Compound & Symmetry & Functional & ΔH_f [eV/atom] \\
\hline
YScGa2O6 & P-3 & DFT (PBEsol) & -2.84 \\
ordered WPd₆In₀.₅Ga₀.₅ & I4/mmm & DFT (r2SCAN) & -0.24 \\